DFT results

crystal; space group; theory; E_form [eV per atom]; experiment
Rh3CsO6; P41; DFT-r2SCAN; -1.09; -
PdK3H3; P42/mnm; DFT-r2SCAN; -0.29; -
Ge3AsTe6; P21/m; r2SCAN+D4; 0.04; -
Sc6Cs2Se9; P-31m; DFT-r2SCAN; -1.90; -
IrB; P-6m2; DFT-r2SCAN; -0.21; -
Ru18Ni6Ca9K2P24; C222; DFT-r2SCAN; -0.87; -
ordered MgTe0.2Se0.8; I4/m; r2SCAN+rVV10; -1.35; -
AgYAsBr; P-3m1; r2SCAN+rVV10; -1.25; -
GeI2; Fddd; r2SCAN+rVV10; -0.29; GeI2 (P-3m1): formation enthalpy -88.002 kJ/mol (298 K)
Ca3Ba2Si2N6; C2/m; DFT-r2SCAN; -1.22; -
2H delafossite CoCuO2; -; DFT-r2SCAN; -1.11; -
LaScSb; I4/mmm; DFT-r2SCAN; -1.04; -
Bi5As11O23; P1; r2SCAN+rVV10; -1.31; -
LaTe3; Cmcm; r2SCAN+rVV10; -1.25; -
Ca4TiN4; P-1; DFT-r2SCAN; -1.36; -
GaAuCa; Pnma; DFT-r2SCAN; -0.77; -
Sc4Se3SCl4; P21/m; r2SCAN+D4; -2.24; -
Ga4Au2PtBa; P4/mmm; DFT-PBEsol; -0.59; -
Zn15SrSeS15; Pmc21; r2SCANh; -1.09; -
MgBe4Ga2Si2N8; P2/c; DFT-r2SCAN; -1.04; -
ordered InAs0.75P0.25; P-43m; DFT-r2SCAN; -0.38; -
W2HfB4; Immm; DFT-r2SCAN; -0.63; -
Pt2Co; P-3m1; DFT-r2SCAN; -0.07; -
Pd2LaBaAs2O2; Pmma; DFT-r2SCAN; -1.83; -